Calculated properties

Q: What does vdW-DF-cx give for a (010)-oriented CaLa<sub>2</sub>Zn surface (space group Immm) (10.8 Å thick)?
A: The work function is 1.82 eV.

Q: What does GGA-PBEsol give for a (010)-oriented calcium orthosilicate surface (space group C2/c) (11.0 Å thick)?
A: The electron affinity is 2.68 eV.

Task: estimate the r²SCAN result for an Al<sub>As</sub><sup>0</sup> center (site 1 of 5) in In<sub>2</sub>GaAl<sub>2</sub>As<sub>5</sub> (space group Imm2) (cell size N<sub>atoms</sub> = 30).
Answer: net spin moment of the cell 1.982 μB and largest spin moment on one atom 0.271 μB

Task: estimate the optB88-vdW result for Ge substituting for Al in VMnFeAl (space group F-43m) (1 in 8) (remark: doubtful: it includes the strain energy of another functional's geometry).
Answer: substitution energy 0.24 eV

Task: estimate the PET-OMat-S (machine-learned potential) result for Nb<sub>3</sub>V<sub>5</sub> (space group Cmmm).
Answer: lowest optical phonon at the zone centre (negative if imaginary) 33.60 cm⁻¹

Task: estimate the PBEsol+SOC result for a (111)-oriented Ta<sub>2</sub>Co<sub>6</sub>B surface (space group Fm-3m) (4.2 Å thick).
Answer: surface energy 2.80 J/m2

Q: What does GGA-PBEsol give for scrutinyite-type tin(IV) oxide (remark: doubtful)?
A: The hole mass (harmonic mean over directions) is 2.208 m_e.

Q: What does HISS give for a (101) thin film of Ag<sub>6</sub>Al (t<sub>film</sub> ≈ 9 Å, surface ∥ parent {771}_cubic)?
A: The work function is 4.09 eV.

Task: estimate the LDA result for a neutral In vacancy in Mg5ZnIn2 (space group C2/m) (32-atom cell, from the pure elements) (remark: doubtful: it includes the strain energy of another functional's geometry).
Answer: formation energy 1.06 eV

Task: estimate the GGA-PBEsol result for a Vac<sub>O</sub><sup>0</sup> center (site 5 of 12) in ZnV<sub>2</sub>O<sub>4</sub> (space group P3m1) (pure-element reservoirs, 42-atom supercell) (remark: doubtful).
Answer: formation energy 5.00 eV

Task: estimate the r²SCAN result for a (10-11)-oriented mu-W<sub>6</sub>Fe<sub>7</sub> surface (4.0 Å thick).
Answer: density of states within about 0.2 eV of the Fermi level 0.726 states/eV per atom, spin polarisation near the Fermi level -24.75 % and largest spin moment on one atom 3.110 μB

Q: What does GGA-PBEsol give for La<sub>3</sub>Al<sub>3</sub>Ga (space group Imm2)?
A: The longitudinal speed of sound in a polycrystal is 3.911 km/s, the transverse speed of sound in a polycrystal is 1.980 km/s and the elastic Debye temperature is 221.9 K.

Task: estimate the GGA-PBEsol result for an Ag<sub>La</sub><sup>0</sup> center (14-fold site) in La<sub>5</sub>Ag<sub>2</sub>In (space group I4/mcm) (cell size N<sub>atoms</sub> = 32).
Answer: density of states within about 0.4 eV of the Fermi level 1.242 states/eV per atom

Task: estimate the r²SCAN+rVV10 result for a V<sub>Mo</sub><sup>0</sup> center in a sheet of MnTeMoO<sub>6</sub> (cell size N<sub>atoms</sub> = 36).
Answer: net spin moment of the cell 20 μB and largest spin moment on one atom 4.240 μB

Q: What does LDA give for a Sb<sub>Se</sub> center in RbLiZnSe<sub>2</sub> (space group I-4m2) (1 out of 18)?
A: The net spin moment of the cell is 0.998 μB and the largest spin moment on one atom is 0.262 μB.

Q: What does LDA give for a neutral As vacancy in CdIn2SiAs4 (space group I-42m) (32-atom cell)?
A: The theoretical widest gap near the Fermi level is 0.233 eV and the theoretical gap between filled and empty levels is 0.000 eV.

Task: estimate the r²SCAN result for the (110) surface of W6Mo (space group C2/m) (8.7 Å film).
Answer: density of states within about 0.2 eV of the Fermi level 0.719 states/eV per atom

Task: estimate the BEEF-vdW result for Sc<sub>2</sub>Sb<sub>2</sub>SeS<sub>5</sub> (space group Pm).
Answer: formation energy -1.11 eV/atom

Task: estimate the GGA-PBEsol result for the (100) surface of BaIn2Te4 (space group I422) (8.5 Å film).
Answer: surface energy 0.22 J/m2

Q: What does LDA give for a Hf<sub>Sn</sub><sup>0</sup> center in HfSn<sub>2</sub>GeO<sub>8</sub> (space group Cmmm) (cell size N<sub>atoms</sub> = 24)?
A: The theoretical widest gap near the Fermi level is 1.964 eV and the theoretical gap between filled and empty levels is 1.964 eV.

Q: What does r²SCAN give for an Al<sub>Ni</sub> center in PdNi<sub>2</sub>Se<sub>2</sub> (space group C2/m) (1 out of 16)?
A: The substitution energy is -0.95 eV.

Task: estimate the r²SCAN+D3(BJ) result for Ga substituting for Nb in 2H-NbS2 (space group P63/mmc) (1 in 8) (remark: doubtful: the cells may differ in a second way, such as a distortion that only some of them made, so their differences needn't come from the stated change).
Answer: density of states within about 0.4 eV of the Fermi level 0.529 states/eV per atom

Q: What does HSE12 give for a V<sub>Ba</sub><sup>0</sup> center in BaPd<sub>2</sub>Al (space group R-3m) (cell size N<sub>atoms</sub> = 52)?
A: The density of states within about 0.4 eV of the Fermi level is 0.372 states/eV per atom.

Task: estimate the HSE result for a (110)-oriented ordered W<sub>0.75</sub>Mo<sub>0.25</sub>N surface (space group Pmn2<sub>1</sub>) (8.1 Å thick).
Answer: work function 3.82 eV

Q: What does r²SCAN give for a (10-11)-oriented CoPt<sub>2</sub>Cu<sub>2</sub> surface (space group R-3m) (9.2 Å thick)?
A: The theoretical band gap is 0.00 eV.

Q: What does LDA give for a neutral Sb-on-Y antisite in Y2Sc2CSb2 (space group I4/mmm) (35-atom cell)?
A: The density of states within about 0.4 eV of the Fermi level is 0.684 states/eV per atom.

Task: estimate the HSE result for a Sb<sub>Te</sub> center (site 1 of 5) in ordered GeS<sub>0.375</sub>Te<sub>0.625</sub> (space group Pm) (1 out of 10).
Answer: theoretical gap between filled and empty levels 0.000 eV

Q: What does r²SCAN+SOC give for a Hg<sub>Al</sub> center (site 1 of 4) in CuAl<sub>3</sub> (space group R-3m) (1 out of 24) (remark: doubtful: it includes the strain energy of another functional's geometry)?
A: The substitution energy is 0.69 eV.

Task: estimate the HISS result for H<sub>2</sub>HgNCl (space group Pmma).
Answer: theoretical widest gap near the Fermi level 4.342 eV and theoretical gap between filled and empty levels 4.342 eV

Task: estimate the HSE12+SOC result for a (010)-oriented Pb<sub>3</sub>SnSSe<sub>3</sub> surface (space group Cm) (6.4 Å thick) (remark: doubtful: it includes the strain energy of another functional's geometry).
Answer: surface energy 0.34 J/m2

Task: estimate the rev-vdW-DF2 result for a (10-10)-oriented HP-LaPdSn surface (13.1 Å thick).
Answer: density of states within about 0.2 eV of the Fermi level 0.531 states/eV per atom

Task: estimate the SevenNet-0 (machine-learned potential) result for an O<sub>i</sub><sup>0</sup> center in RuPt (space group P4/mmm) (in the platinum-rich limit, using a cell of 32 atoms).
Answer: formation energy 0.78 eV